LDA+U predicts that thortveitite-type manganese(II) pyrophosphate in C2/m, No. 12 has a maximum spin magnetic moment on a single atom of 4.217 μ_B.
DFT-r2SCAN gives Ni3Mn4YO12 in Im-3, No. 204 a maximum spin magnetic moment on a single atom of 3.110 μ_B.
r²SCAN+rVV10 gives VSnS4 in P3m1 a maximum spin magnetic moment on a single atom of 1.278 μ_B.
DFT-PBEsol predicts that CoZnO3 in R-3 (+0.5% uniaxial strain along [0001]) has a maximum spin magnetic moment on a single atom of 0.657 μ_B, an energy relative to the unstrained structure of 0.055 meV/atom and a uniaxial stress (+ tensile, − compressive) of 0.937 GPa.
DFT-PBE predicts that Sn2Ni4La in I4/mcm, No. 140 has a maximum spin magnetic moment on a single atom of 0.000 μ_B.
HSE06@PBE gives K3MoI6 in Fm-3m (on the lattice of K3MoBr6) a maximum spin magnetic moment on a single atom of 2.228 μ_B.
DFT-r2SCAN predicts that Na2FeO4 (sodium ferrate) in Cmcm, No. 63 has a maximum spin magnetic moment on a single atom of 1.300 μ_B.
DFT-r2SCAN predicts that Co2LuF8 in I-42m, No. 121 has a maximum spin magnetic moment on a single atom of 3.030 μ_B.
DFT-PBE predicts that ordered Rb0.5K0.5HoS2 in C2/m, No. 12 has a maximum spin magnetic moment on a single atom of 3.834 μ_B.
DFT-r2SCAN predicts that LiMn3F7 in C2/c has a maximum spin magnetic moment on a single atom of 4.610 μ_B.
PBE+U predicts that AgFeF4 in Cmmm (-1.5% uniaxial strain along [100]) has a maximum spin magnetic moment on a single atom of 4.276 μ_B, an energy relative to the unstrained structure of 1.013 meV/atom and a uniaxial stress (+ tensile, − compressive) of -1.533 GPa.
DFT-PBE gives NiMnMg4 in P6222, No. 180 a maximum spin magnetic moment on a single atom of 3.460 μ_B.